Computed values

| Compound | Space group | Case | Functional | Remark | Density of states N(E) averaged over approximately EF ± 0.4 eV [states/eV per atom] |
|---|---|---|---|---|---|
| Bi2Se | P-3m1 | +3% biaxial strain in the (10-10) plane, other dimensions held | revPBE | doubtful | 0.485 |
| Pb3ZrPtS7 | I4mm | - | PW91 | doubtful | 0.239 |